low-density a-InGaZnO4 (ρ = 5.53 g/cm³), Zn atom (bonded to 5 O at 1.94 to 2.23 Å), defect-free, quenched sample 2 / HSE06 on r2SCAN geometries (remark: such values missed their lab check; a learned potential made the glass) / quadrupole coupling C_Q of ⁶⁷Zn: 16.9 MHz